Compound	Space group	Theory	Result
CoPd2Al8	C2/m, monoclinic	r2SCAN	closest Co–Al contact distance 2.36 Å; closest Pd–Al contact distance 2.57 Å
CaSb3O4Br3	I4mm	r2SCAN+rVV10	E_hull 36 meV atom⁻¹; cohesion energy 3.99 eV per atom; crystal density 5.60 g cm⁻³; formation energy per atom including spin-orbit coupling -1.574 eV per atom
La8NiRh5	I-4	r2SCAN	Fermi-level density of states 0.62 per eV per atom
Ca2AtBr3	R-3m	r2SCAN+rVV10	average volume per atom 35.6 Å3/atom
La2MnZrS6	P21/c	r2SCAN	dE_g/dP -55.3 meV/GPa; computed slope of E_g versus the natural logarithm of volume 4.09 eV; computed logarithmic volume derivative of the minimum direct bandgap 3.30 eV; normalized volume derivative of the magnetic moment, (V/M)(dM/dV) 0.10; incompressibility K 74.0 GPa
pseudo-hollandite RbCr5Se8	-	r2SCAN	hole effective mass at 14° from [10−1] 0.65 m_e; b-axis hole effective mass 2.1 m_e; hole effective mass at 25° from [101] 9.7 m_e
MgAg2In	P4/mmm, tetragonal	r2SCAN	interband ε_2 at 0.5 eV 80; interband ε_2 at 0.75 eV 44; interband ε_2 at 1 eV 45; interband ε_2 at 1.25 eV 24; interband ε_2 at 1.5 eV 19; interband ε_2 at 2 eV 23
MgCu4P2	R-3m, rhombohedral	r2SCAN	enthalpy of formation -0.21 eV per atom
ZrCo4Ga	F-43m	r2SCAN	average Bader volume per Zr atom 13.1 Å³; average Bader volume per Co atom 12.7 Å³; average Bader volume per Ga atom 15.0 Å³
Ba3Pt7Au2	R-3m	r2SCAN	(ρλ)_max (worst transport axis) 27.0 ×10⁻¹⁶ Ω m²
Cs2TlTeSe	P21/m, monoclinic	r2SCAN+rVV10	bare Drude plasma energy 2.41 eV; minimum principal-axis bare plasma energy ħω_p,min 0.12 eV; lowest plasmon energy 1.66 eV; onset of interband transitions 1.85 eV; photon-energy span of the clear window above the plasmon 0.19 eV; α_s (opaque sample) 72 %
TiTaRh2	P4/mmm	r2SCAN	average Bader volume per Ti atom 9.6 Å³; average Bader volume per Ta atom 14.2 Å³; average Bader volume per Rh atom 18.5 Å³